Task: estimate the PBEsol result for an isolated Ta adatom at the A step of stepped Pd(111) (square microfacet) (remark: the adatom is metastable, as it's lower once it enters or rearranges the surface).
Answer: distance to the nearest Pd atom (at the step's foot) 2.40 Å, Bader charge (at the step's foot) 1.35 e and magnitude of its Hirshfeld spin moment (at the step's foot) 0.00 μB